Calculated properties

crystal	space group	case	method	remark	result
NiAl	Pm-3m	in shear on (112) along [11-1], other stresses relaxed	r²SCAN	-	stiffness of the softest long-wavelength acoustic mode at a shear strain of 10.5% 12.8 GPa
Rh	Fm-3m, no. 225	fully relaxed (001)[110] shear deformation	r²SCAN	past the first instability in r2SCAN	stiffness of the softest long-wavelength acoustic mode at a shear strain of 14% 28.0 GPa; stiffness of the softest long-wavelength acoustic mode at a shear strain of 17.5% -0.1 GPa
AlAs	F-43m	in shear on (001) along [110], other stresses relaxed	r²SCAN	-	stiffness of the softest long-wavelength acoustic mode at a shear strain of 28% 10.0 GPa
Fe	Im-3m, no. 229	fully relaxed (112)[11-1] shear deformation	GGA-PBEsol	past the first instability in PBEsol	stiffness of the softest long-wavelength acoustic mode at a shear strain of 24.5% -1.1 GPa; stiffness of the softest long-wavelength acoustic mode at a shear strain of 28% -13.4 GPa; stiffness of the softest long-wavelength acoustic mode at a shear strain of 31.5% -24.5 GPa
AlSb	F-43m	in shear on (111) along [1-10], other stresses relaxed	r²SCAN	-	stiffness of the softest long-wavelength acoustic mode at a shear strain of 28% 2.6 GPa
Pd2Al3	P-3m1, no. 164	D5_13, tensile loading in the [10-10] direction under uniaxial stress	r²SCAN	-	minimum acoustic wave modulus ρv_min² (15% strain in tension) 12.0 GPa
WC	P-6m2, no. 187	WC-type phase, stretched in the [2-1-13] direction under uniaxial stress conditions	r²SCAN	-	minimum acoustic wave modulus ρv_min² (10% strain in tension) 142.8 GPa; minimum acoustic wave modulus ρv_min² (12.5% strain in tension) 48.8 GPa
Ni3Al	Pm-3m, no. 221	L1_2 structure, uniaxial tension along [100], all other stress components relaxed	GGA-PBEsol	-	minimum acoustic wave modulus ρv_min² (7.5% strain in tension) 15.0 GPa; minimum acoustic wave modulus ρv_min² (10% strain in tension) 5.3 GPa